Simulation summary

crystal & space group & case & method & result \\
\hline
CoPt2 & #186 & - & r2SCAN & formation energy -0.10 eV/atom \\
cobalt sesquioxide (Co2O3) & #60 & - & r²SCAN+U & formation energy -1.13 eV/atom \\
HgMnTe2 & #115 & - & r²SCAN+rVV10 & largest atomic moment 4.31 μB; magnetisation 0.00 T; lead of parallel spins over the best other order -67 meV per magnetic atom \\
Ca15Zn4BeO20 & #1 & - & r²SCANh & volume 13.0 Å³/atom \\
CdNi4O5 & #129 & - & r²SCAN+U & bulk modulus 177 GPa \\
LaNb2O6 & #51 & - & r²SCANh & volume 13.7 Å³/atom \\
(001) TiPt2Cd surface & #51 & - & RPBE & adsorption energy of H by RPBE 0.18 eV \\
Mg5N3 & Cmcm & (010) surface & RPBE & adsorption energy of C by RPBE 2.87 eV \\
nickel metasilicate (NiSiO3) & #148 & - & r2SCAN & formation energy -2.19 eV/atom \\
Li2(NH3)2AsH & #1 & - & G0W0 from r²SCAN (with r²SCAN's spin-orbit coupling added) & calculated least direct gap by G0W0 with spin-orbit coupling 3.93 eV; calculated excess of the least direct gap over the band gap by G0W0 with spin-orbit coupling 0.06 eV \\
MgBe7Si8N16 & #1 & - & HSE06 & net magnetic moment 0.00 μB/atom \\
ThTaN3 & #62 & - & HSE06 & calculated least direct gap 1.53 eV; calculated band gap with spin-orbit coupling 1.43 eV \\
MgCdZn2S4 & #82 & - & HSE06 & calculated band gap 3.27 eV \\
WB6O12 & #148 & compare: mixture & LDA against the same mixture relaxed again & energy in LDA above the mixture of its competing phases 51 meV per atom \\
TiTa2W5Hg & P4/nmm & - & r2SCAN & mean surface energy of the equilibrium shape 1.32 J/m²; share of the equilibrium shape on its main form of face 69 %; flatness of the equilibrium shape 4.31; elongation of the equilibrium shape 1; sphericity of the equilibrium shape 0.64; formation energy of a 5 nm particle 0.176 eV per atom \\
BaCu2GeSe2S2 & #152 & - & HSE06 & calculated band gap 2.04 eV \\